First-principles data

[r2SCAN meta-GGA] quartz (SiO2) in #154, N interstitial (N_i), charge 0, C1 symmetry, local vibrational mode: the only one, mainly a stretch of O-N (remark: its lab check passed, but had no case like this; may lie within the host's longitudinal optical band): harmonic wavenumber shift Δν for ¹⁵N-for-¹⁴N substitution at the defect's nitrogen atom = -22.5 1/cm, change in harmonic vibrational frequency on ¹⁸O labelling of one ¹⁶O lying 1.32 Å from the N of the defect = -32.8 1/cm
[r2SCAN meta-GGA] α-Al2O3 in R-3c, C on Al's site next to C on O's site, charge -1, C1 symmetry, local vibrational mode: the highest of 3, shared by the defect's C and C (remark: its lab check passed, but had no case like this): change in harmonic wavenumber when both of the defect's carbon-12 atoms are replaced by carbon-13 = -61.5 1/cm
[r2SCAN meta-GGA] 4H-SiC, defect pair of C on the Si site and Sc replacing Si (C_Si–Sc_Si), 4H polytype, charge 0, Cs symmetry, local vibrational mode: the 4th highest of 4, mostly of atoms other than the defect's C, in a phonon gap (remark: its lab check passed, but had no case like this): ¹²C→¹³C isotope shift of the harmonic frequency for the defect's C atom = -2.0 1/cm, Δω_harm (¹²C→¹³C, one C at 1.42 Å from defect C) = -11.8 1/cm
[r2SCAN meta-GGA] InGaZnO4 in P2/m, Al on Ga's site next to N on O's site, Ga and Zn ordered in rows, charge +2, C1 but nearly Cs symmetry, local vibrational mode: the 3rd highest of 4 found about its light atoms, shared by the defect's Al and N (remark: its lab check passed, but had no case like this; the defect has a further local mode, which wasn't calculated): harmonic wavenumber shift Δν for ¹⁵N-for-¹⁴N substitution at the defect's nitrogen atom = -9.9 1/cm